First-principles data

ordered Hf0.5Zr1.5Pd in P4mm by DFT-PBEsol => N(E) within ~0.4 eV of EF 0.698 states/eV per atom
cubic perovskite BaNbO3, Zr_Nb, 25% Zr doping by DFT (LDA) => N(E) within ~0.4 eV of EF 0.249 states/eV per atom
intermetallic SrCa2LaIr in P2/m, Pt_Ir, 1 out of 6 by WC => N(E) within ~0.4 eV of EF 0.759 states/eV per atom
C54-TiSi2 by vdW-DF-C09 => N(E) within ~0.4 eV of EF 0.371 states/eV per atom
intermetallic Y2PdAg in Fm-3m, Zn_Ag, 1 out of 8 by r2SCAN+SOC => N(E) within ~0.4 eV of EF 0.636 states/eV per atom
TaNbC2 in P-1, neutral H interstitial, 32-atom cell by hybrid DFT (HSE06) => N(E) within ~0.4 eV of EF 0.260 states/eV per atom
intermetallic Ca2ZrPd9 in P4/mmm, Vac_Pd (q = 0) (site 2 of 4), simulation box of 24 atoms by DFT-PBEsol => N(E) within ~0.4 eV of EF 0.625 states/eV per atom
Sc2Co3Pt in R-3m by MS-PBEl => N(E) within ~0.4 eV of EF 0.652 states/eV per atom, near-EF spin polarization -22.59 %, largest atomic spin magnetic moment 1.350 μ_B
ZrTi4NbN6 (zirconium titanium niobium nitride) in P3m1, Vac_N (q = 0) (site 3 of 6), simulation box of 48 atoms by DFT (r2SCAN) (remark: doubtful: the cells may differ in a second way, such as a distortion that only some of them made, so their differences needn't come from the stated change) => N(E) within ~0.4 eV of EF 0.398 states/eV per atom
Ta2PdSe6 (tantalum palladium selenide) in C2/m, Vac_Se (q = 0) (site 2 of 3), simulation box of 27 atoms by rVV10 => N(E) within ~0.4 eV of EF 0.249 states/eV per atom
intermetallic RhCo2Ni3Al6 in P4/mmm, Vac_Ni (q = 0) (site 1 of 2), simulation box of 48 atoms by DFT (r2SCAN) => N(E) within ~0.4 eV of EF 0.365 states/eV per atom, near-EF spin polarization 10.43 %, M_tot per cell 6.168 μ_B, largest atomic spin magnetic moment 0.865 μ_B
Mo7WCr in Fmm2 by hybrid DFT (HSE06) => N(E) within ~0.4 eV of EF 0.453 states/eV per atom, enthalpy of mixing ΔH_mix from the I4/mmm end members Mo8Cr and W8Cr -2.725 meV per atom
intermetallic TiNi2Cu in Pmmn, Zr_Ti, 1 out of 8 by r2SCAN+SOC => N(E) within ~0.4 eV of EF 0.528 states/eV per atom
intermetallic Ta3Sn in Pm-3n by HISS => N(E) within ~0.4 eV of EF 0.726 states/eV per atom
NiAu4Ag in P4/mmm by DFT (r2SCAN) => N(E) within ~0.4 eV of EF 0.656 states/eV per atom
YCoSb2 (yttrium cobalt antimonide) in P4/nmm, Vac_Co (q = 0), simulation box of 32 atoms by hybrid DFT (HSE06) => N(E) within ~0.4 eV of EF 0.304 states/eV per atom, near-EF spin polarization -19.19 %, M_tot per cell 11.99 μ_B, largest atomic spin magnetic moment 1.779 μ_B
intermetallic MoPtNi2 in I4/mmm, Vac_Mo (q = 0), simulation box of 32 atoms by SOGGA => N(E) within ~0.4 eV of EF 0.863 states/eV per atom
intermetallic YV4Fe8 in I4/mmm, Y_Fe (q = 0) (site 1 of 2), simulation box of 26 atoms by DFT-PBEsol => N(E) within ~0.4 eV of EF 1.272 states/eV per atom, near-EF spin polarization -4.53 %, M_tot per cell 9.415 μ_B, largest atomic spin magnetic moment 0.998 μ_B
Ti4NbCN4 in I4/mmm by hybrid DFT (HSE06) => N(E) within ~0.4 eV of EF 0.335 states/eV per atom
intermetallic LaSn in P2_1/m by hybrid DFT (HSE06) => N(E) within ~0.4 eV of EF 0.588 states/eV per atom, Hill shear modulus 36.97 GPa, aggregate Young's modulus Y (VRH) 92.22 GPa, νH 0.247, longitudinal sound velocity vl (polycrystalline) 4.055 km/s, vt (polycrystal) 2.350 km/s
Ba3Al5 in P63/mmc, In substituting for Al (3-fold site), 1 in 20 by MS-B86bl => N(E) within ~0.4 eV of EF 0.436 states/eV per atom
W4C3Si in P6_3/mmc by r2SCAN+SOC => N(E) within ~0.4 eV of EF 0.544 states/eV per atom
Fe11Si5 (iron silicide) in Pm-3m by r2SCAN+SOC => N(E) within ~0.4 eV of EF 0.723 states/eV per atom, largest atomic spin magnetic moment 2.789 μ_B, largest absolute orbital contribution to an atom's magnetic moment 0.036 μ_B
MoPt2Ag in P4/mmm by DFT-PBEsol => N(E) within ~0.4 eV of EF 0.571 states/eV per atom
TaRhCu3Ni in R3m by rMS-RPBEl => N(E) within ~0.4 eV of EF 0.611 states/eV per atom, enthalpy of mixing ΔH_mix from the F-43m end members TaRhNi4 and TaRhCu4 15.48 meV per atom
Ta2N (tantalum nitride) in P-31m, Ge_Ta, 16.7% Ge doping by r2SCAN+SOC => N(E) within ~0.4 eV of EF 0.346 states/eV per atom
intermetallic Fe3Co5Pd2 in P3m1, Al_Fe (site 3 of 3), 16.7% Al doping by hybrid DFT (HSE06) (remark: doubtful: the cell isn't fully relaxed) => N(E) within ~0.4 eV of EF 0.356 states/eV per atom, near-EF spin polarization -36.57 %, M_tot per cell 37.19 μ_B, largest atomic spin magnetic moment 3.425 μ_B
intermetallic MgScPtCu in F-43m, Ga_Pt, 1 out of 8 by hybrid DFT (HSE06) => N(E) within ~0.4 eV of EF 0.417 states/eV per atom
α-SnO in P4/nmm, Mn_Sn, 1 out of 16 by DFT (LDA) => N(E) within ~0.4 eV of EF 0.077 states/eV per atom, near-EF spin polarization 33.96 %, M_tot per cell 4.997 μ_B, largest atomic spin magnetic moment 4.223 μ_B
LaCu2As2 (lanthanum copper arsenide) in Fmmm by DFT-PBEsol => N(E) within ~0.4 eV of EF 0.365 states/eV per atom
Ca2Ir3PtSi4 (calcium iridium platinum silicide) in C222, Ga_Si (site 2 of 3), 1 out of 12 by DFT-PBEsol => N(E) within ~0.4 eV of EF 0.463 states/eV per atom
MgLaAgSi2 (magnesium lanthanum silver silicide) in I-4m2, Si_Mg (q = 0), simulation box of 25 atoms by MVS => N(E) within ~0.4 eV of EF 0.374 states/eV per atom